DFT results

- Ta3N5 in the amorphous state, reaction Ta-N + HCl → Ta-Cl + H-N of one molecule with one Ta-N bond, one scissile bond of 1.92 Å selected for a low-lying transition state, with 5 N around the target Ta and 3 Ta around the leaving N, whose other bonds are at 104° and 141° to it: r2SCAN+rVV10 (remark: a learned potential made the glass; other bonds change too; the molecule falls apart with no barrier; the attacked bond doesn't fully break) zero-point energy correction to the reaction energy (relative to the free gas and the empty glass) 0.16 eV
- Si(100)(2×1)-F, one F atop each dimer atom, etch step Cl(g) → Cl (on its neighbour Si), with none of the surface's bonds parted (the first reaction of Cl• near the Si-Si back bond of (*Si)2SiF2; once the site has reacted with 1 F2), 1.18 nm² slab cell: r2SCAN+rVV10 (remark: the path was followed in a higher electronic state; without the halogen atom's spin-orbit coupling) ZPE correction to the reaction energy (separated reactants → product) 0.01 eV
- hydroxylated rutile SnO2(110), with 4.7 terminal OH and 4.7 bridging OH per nm², reaction O-H* + Ti(NMe2)4 → O-Ti(NMe2)3* + HNMe2 (first ligand exchange), 1.29 nm² cell: r2SCAN+rVV10 (remark: sensitive to the slab's thickness) change in the reaction energy on including ZPE, for separated reactants going to separated products 0.01 eV
- Si4O5N2 in the amorphous state, reaction Si-N + HBr → Si-Br + H-N of one molecule with one Si-N bond, one representative 1.73 Å bond, attacked Si coordinated by 3 O and 1 N, leaving N by 3 Si at 111° and 117° to that bond: r2SCAN+rVV10 (remark: a learned potential made the glass; the attacked bond doesn't fully break) zero-point energy correction to the reaction energy (relative to the free gas and the empty glass) 0.16 eV